Within optB88-vdW//rev-vdW-DF2, CH2C(O)CCHCHC/Rh(211) (remark: the same calculation in rev-vdW-DF2 missed its lab check) is found to have a formation energy (against CH4(g), H2O(g) and H2(g)) of 5.49 eV. Within RPBE//rev-vdW-DF2, atomic N adsorbate/Ru(0001) system (remark: the same calculation in rev-vdW-DF2 missed its lab check) is found to have a formation energy (against NH3(g) and H2(g)) of 0.05 eV. Within HISS, the chlorine-on-oxygen substitutional defect in InGaZnO4 (amorphous, low density, 5.24 g/cm³) (at an O site with original bond lengths of 1.81 and 1.86 Å (Ga–O) and 2.00 Å (Zn–O), EF at the CBM, relative to ½Cl2 and ½O2) (remark: a learned potential made the glass; not checked against measurements; one site in one model; the ion has left its site, so it's more like an interstitial near a neutral vacancy) is found to have a formation energy (charge -1) of 2.66 eV. CFO/Mo(110) was studied in RPBE//rev-vdW-DF2 (remark: the same calculation in rev-vdW-DF2 missed its lab check), where its formation energy (against H2O(g), CH4(g), HF(g) and H2(g)) equals 1.68 eV. Within rev-vdW-DF2, Si(CH3)2/Ir(111) (remark: this method missed its lab check) is found to have a formation energy (against CH4(g), SiH4(g) and H2(g)) of -1.47 eV.